Computed values

At the DFT (r2SCAN) level, the crystalline RuV/ZrO2 interface, interfacial oxygen 4.5 nm⁻² (remark: a learned potential made the glass; this method failed its lab check) shows an effective work function (EWF) of 4.291 eV.
At the DFT (r2SCAN) level, the crystalline NbAlN2/Al2O3 interface, interfacial oxygen 2 nm⁻² (remark: a learned potential made the glass; this method failed its lab check) shows an effective work function (EWF) of 3.688 eV.
According to DFT (r2SCAN), the crystalline Ta3Al/Al2O3 interface, interfacial oxygen 4.5 nm⁻² (remark: a learned potential made the glass; this method failed its lab check) has an effective work function (EWF) of 3.832 eV.
At the DFT (r2SCAN) level, the crystalline Re3Hf/ZrO2 interface (remark: a learned potential made the glass; this method failed its lab check) shows an effective work function (EWF) of 3.888 eV.
At the DFT (r2SCAN) level, the GaSi/HfSiO4 interface (remark: a learned potential made the glass; this method failed a lab check: effective work function on HfO₂) shows an effective work function (EWF) of 4.184 eV.
At the DFT (r2SCAN) level, the largely disordered BaZr/HfO2 interface, interfacial oxygen 4.5 nm⁻² (remark: a learned potential made the glass; this method failed its lab check) shows an effective work function (EWF) of 3.299 eV.
At the DFT (r2SCAN) level, crystalline VN on amorphous HfO2 with 2 O/nm² between them (remark: a learned potential made the glass; this method failed its lab check) shows an effective work function (EWF) of 4.751 eV.
At the DFT (r2SCAN) level, the crystalline OsTi/Al2O3 interface (remark: a learned potential made the glass; this method failed its lab check) shows an effective work function (EWF) of 4.208 eV.
At the DFT (r2SCAN) level, crystalline MoRh on amorphous HfO2 with 2 O/nm² between them (remark: a learned potential made the glass; this method failed its lab check) shows an effective work function (EWF) of 4.516 eV.
According to DFT (r2SCAN), crystalline CrW on amorphous ZrO2 (remark: a learned potential made the glass; this method failed its lab check) has an effective work function (EWF) of 3.984 eV.
At the DFT (r2SCAN) level, the crystalline HfTiN2/Al2O3 interface, interfacial oxygen 2 nm⁻² (remark: a learned potential made the glass; this method failed its lab check) shows an effective work function (EWF) of 4.488 eV.
According to DFT (r2SCAN), crystalline Pd3Ni on amorphous Al2O3 with 4.5 O/nm² between them (remark: a learned potential made the glass; this method failed its lab check) has an effective work function (EWF) of 6.100 eV.
At the DFT (r2SCAN) level, the crystalline CuMo/HfSiO4 interface, interfacial oxygen 2 nm⁻² (remark: a learned potential made the glass; this method failed its lab check) shows an effective work function (EWF) of 4.658 eV.
At the DFT (r2SCAN) level, the CaLu/Al2O3 interface (remark: a learned potential made the glass; this method failed a lab check: effective work function on HfO₂) shows an effective work function (EWF) of 3.251 eV.
At the DFT (r2SCAN) level, crystalline V3Ti on amorphous ZrO2 with 2 O/nm² between them (remark: a learned potential made the glass; this method failed its lab check) shows an effective work function (EWF) of 3.857 eV.
At the DFT (r2SCAN) level, the largely disordered CdRe/Al2O3 interface, interfacial oxygen 4.5 nm⁻² (remark: a learned potential made the glass; this method failed its lab check) shows an effective work function (EWF) of 4.829 eV.
According to DFT (r2SCAN), the Mg3Ir/SiO2 interface (remark: a learned potential made the glass) has an effective work function (EWF) of 3.211 eV and a work function of the separated electrode of 3.192 eV.
According to DFT (r2SCAN), the CuSi/HfO2 interface (remark: a learned potential made the glass; this method failed a lab check: effective work function on HfO₂) has an effective work function (EWF) of 3.918 eV.
At the DFT (r2SCAN) level, the largely disordered Ir3La/ZrO2 interface (remark: a learned potential made the glass; this method failed its lab check) shows an effective work function (EWF) of 4.098 eV.
At the DFT (r2SCAN) level, largely disordered Ru3Ba on amorphous HfO2 with 4.5 O/nm² between them (remark: a learned potential made the glass; this method failed its lab check) shows an effective work function (EWF) of 3.542 eV.
At the DFT (r2SCAN) level, the crystalline Cu3Mo/HfO2 interface, interfacial oxygen 7 nm⁻² (remark: a learned potential made the glass; this method failed its lab check) shows an effective work function (EWF) of 5.102 eV.
According to DFT (r2SCAN), the Ru3Zr/HfSiO4 interface (remark: a learned potential made the glass; this method failed a lab check: effective work function on HfO₂) has an effective work function (EWF) of 4.297 eV.
At the DFT (r2SCAN) level, the crystalline Au3Cu/ZrO2 interface, interfacial oxygen 4.5 nm⁻² (remark: a learned potential made the glass; this method failed its lab check) shows an effective work function (EWF) of 5.957 eV.
According to DFT (r2SCAN), the Ni3In/ZrO2 interface (remark: a learned potential made the glass; this method failed a lab check: effective work function on HfO₂) has an effective work function (EWF) of 4.059 eV.